BaCuSF (P4/nmm)
functional: r²SCAN+D3(BJ)
directional harmonic mean hole mass ⟨1/mh*⟩⁻¹: 1.053 m_e

AlIn3N4 (Pm, No. 6), +0.75% isotropic strain within the (100) plane
functional: optB88-vdW
directional harmonic mean hole mass ⟨1/mh*⟩⁻¹: 0.184 m_e

S5Se5Sn3Zr2 (P3m1, No. 156)
functional: rev-vdW-DF2
directional harmonic mean hole mass ⟨1/mh*⟩⁻¹: 0.333 m_e

KBBF (BBe2F2KO3)
functional: LDA
directional harmonic mean hole mass ⟨1/mh*⟩⁻¹: 2.596 m_e